β-carborundum, nearest-neighbor N_C–V_Si pair, 3C, charge state 0, S = 3/2, approx. C_3v symmetry by r²SCAN on HSE06 geometries (remark: such values missed their lab check; a state with opposed spins is lower; not HSE06's ground state; not corrected for spin contamination) -> zero-field splitting D (spin-spin part only) 1380 MHz, size of the zero-field splitting E (spin-spin part only) 0.00 MHz
low quartz (silicon(IV) oxide), nearest-neighbor O_i–O_i pair, net charge 0, spin quantum number 1, approx. C1 local symmetry by r²SCAN on HSE06 geometries (remark: such values missed their lab check; not corrected for spin contamination; values under 150 MHz may be the supercell's) -> zero-field splitting D (spin-spin part only) 57609 MHz, size of the zero-field splitting E (spin-spin part only) 51 MHz